First-principles data

[r²SCAN] Li2NpPuS4 (P2/m): ΔHf = -1.9 eV/atom
[r²SCAN] hafnium platinum silicide Hf₃Pt₄Si₄ (No. 71): ΔHf = -1.0 eV/atom
[r²SCAN] lutetium technetium germanide LuTc₄Ge₂ (No. 65): ΔHf = -0.4 eV/atom
[r²SCAN] potassium copper fluoride KCuF₅ (No. 74): ΔHf = -1.9 eV/atom
[r²SCAN] IrIn₆ intermetallic (No. 123): ΔHf = -0.1 eV/atom
[r²SCAN+rVV10] actinium thorium phosphide Ac₄ThP₅ (No. 87): ΔHf = -1.7 eV/atom
[r²SCAN] SrYPd4 (F-43m): ΔHf = -0.7 eV/atom
[r²SCAN] Y₃CuAg₂ intermetallic (No. 123): ΔHf = -0.3 eV/atom
[r²SCAN] Mn₃Pd₃Au₂ intermetallic (No. 47): ΔHf = -0.4 eV/atom
[r²SCAN] barium yttrium zinc oxide Ba₂Y₂Zn₈O₁₃ (No. 8): ΔHf = -2.2 eV/atom
[r²SCAN+rVV10] As₂PbSe₄ (No. 166): ΔHf = -0.2 eV/atom
[r²SCAN+U+rVV10] copper manganese chloride Cu₂MnCl₅ (No. 8): ΔHf = -0.9 eV/atom
[r²SCAN+rVV10] FrYS4 (P4/nbm): ΔHf = -1.4 eV/atom
[r²SCAN] Nb6VRh (Pm-3): ΔHf = -0.1 eV/atom
[r²SCAN] yttrium platinum boride YPt₃B (No. 99): ΔHf = -1.0 eV/atom
[r²SCAN+rVV10] lithium barium yttrium bromide LiBaYBr₆ (No. 163): ΔHf = -2.1 eV/atom